First-principles data

Zn(C₂H₅)F* → Zn(C₂H₅)* + F* on Ir(111) by optB88-vdW//rev-vdW-DF2 (remark: this method puts whole depositions too far uphill) → reaction energy for separately adsorbed reactants and products 0.21 eV
a-InGaZnO₄ (cooling rate 3 K/ps), Ga atom (bonded to 4 O; 2.55 Å from the defect) at interstitial H (charge -1; as H on metal; nearest metals In at 1.8 Å, Ga at 1.9 Å, Ga at 2.5 Å, Ga at 2.8 Å and In at 3.8 Å) by HSE06 on r2SCAN geometries (remark: such values missed their lab check; a learned potential made the glass; usually not the lowest form at this charge; includes a lasting rearrangement of the glass) → C_Q(⁷¹Ga) 28.1 MHz
gaseous AlO2, name: aluminium dioxide by ωB97X-D3(BJ) → vibrational zero-point energy 0.141 eV
the reaction MoO2F2* → MoOF2* + O* on Mo(110) by rev-vdW-DF2 (remark: this method missed its lab check; it probably has a faster way to split) → reaction barrier measured from the adsorbed reactant 0.22 eV, energy of the activated complex relative to the reactant in the gas phase -3.84 eV